HSE run on AgP3O9 [#20] finished: largest absolute integrated magnetization in any Ag atomic sphere = 0.86 μ_B, largest absolute integrated magnetization in any O atomic sphere = 0.14 μ_B
r2SCAN+rVV10 run on C17H14N2O [#2] finished: ΔE_hull = 205 meV/atom, atomization energy per atom = 5.22 eV atom⁻¹, ρ = 1.35 g/cm^3